- gas-phase ion-pair dissociation e⁻ + MgF$_2$ → MgF⁺ + F⁻ + e⁻: r2SCAN-D4//ωB97X-D3(BJ) (remark: not checked against measurements) thermodynamic energy threshold E$_{thr}$ at 0 K 10.46 eV